Calculated properties

La6Co2Pd (space group No. 163) by AM05 -> density of states within about 0.4 eV of the Fermi energy 1.078 states/eV per atom
hcp Kr (space group No. 194), at p = 1.5 GPa by PET-OMat-S+D3(BJ) (machine-learned potential) -> isotropic shear modulus μ (Hill approximation) 3.91 GPa, isotropic Young's modulus in the Voigt–Reuss–Hill (VRH) scheme 11.16 GPa, elastic stiffness coefficient c11 30.50 GPa, elastic stiffness coefficient c12 23.08 GPa, elastic stiffness coefficient c13 20.96 GPa, elastic stiffness coefficient c33 32.65 GPa